Rb3(B12H12)Cl (R-3m)
functional: r2SCAN
hole effective mass in the ab plane: 4.2 mₑ
m*_h,∥c: 6.3 mₑ

K2NiTe2 (Immm)
functional: r²SCAN+rVV10
hole effective mass along a: 1.5 mₑ
m_h* along b: 2.7 mₑ
m*_h,∥c: 7.0 mₑ

NaCa2AcO4 (I4/mmm)
functional: r2SCAN
hole effective mass in the ab plane: 0.52 mₑ
m*_h,∥c: 47 mₑ

YbAgF4 (I4/mcm)
functional: r2SCAN
hole effective mass in the ab plane: 21 mₑ
m*_h,∥c: 3.5 mₑ

Ba2Co(AsO4)2 (P-1)
functional: r²SCAN+U
hole mass 2° off the a-axis: 5.9 mₑ
hole effective mass along a direction 9° from [011]: 27 mₑ

In2TaBr8 (P-1)
functional: r²SCAN+rVV10
m*_h (∥ [011]): 0.38 mₑ
effective mass of holes at 11° to the bc-plane normal: 11 mₑ

Cs2MgH4 (Pnma)
functional: r2SCAN
hole effective mass along a: 1.6 mₑ
m*_h,∥c: 3.4 mₑ
m_h* along b: 8.8 mₑ

Tl2CaPbO6 (R3)
functional: r2SCAN
hole effective mass in the ab plane: 7.0 mₑ
m*_h,∥c: 6.1 mₑ

Zn2PtO4 (Imma)
functional: r2SCAN
hole effective mass along a: 0.86 mₑ
m*_h,∥c: 2.1 mₑ
m_h* along b: 4.3 mₑ

KICl4 (potassium tetrachloroiodate) (I4/mcm)
functional: r²SCAN+rVV10
hole effective mass in the ab plane: 33 mₑ
m*_h,∥c: 19 mₑ

C14H17ClN2OS2 (P-1)
functional: r²SCAN+rVV10
hole effective mass along a: 5.0 mₑ

MgZn3(CO3)4 (R-3)
functional: r2SCAN
hole effective mass in the ab plane: 2.2 mₑ